Computed values

Sn₄In₁₅Mg (P4/mmm) was studied in DFT (r2SCAN), where its states at the Fermi level per eV per atom of its element (In 5s) equals 0.13, its states at the Fermi level per eV per atom of its element (In 5p) equals 0.29, its states at the Fermi level per eV per atom of its element (Sn 5s) equals 0.083 and its states at the Fermi level per eV per atom of its element (Sn 5p) equals 0.47.
Within r²SCAN+U, Am₂PuO₆ (P-3m1) is found to have a site moments (Pu) of 3.63 μB and a site moments (Am) of 4.89 μB.